Calculated properties

formula & symmetry & system & functional & remark & highest optical phonon frequency at Γ [cm⁻¹] \\
\hline
ZrIrSi & Pnma & - & DFT (PBEsol) & without LO-TO splitting & 402 \\
tetragonal LiAg2SbS4 & I-4 & ε_[110] = -1%, uniaxial & r2SCAN meta-GGA & without LO-TO splitting & 364 \\
tetragonal Li4NiZn3 & P4/mmm & - & DFT (PBEsol) & without LO-TO splitting & 467 \\
monoclinic AuGeTe4 & C2/m & - & MACE-MPA-0 (machine-learned potential) & without LO-TO splitting & 145 \\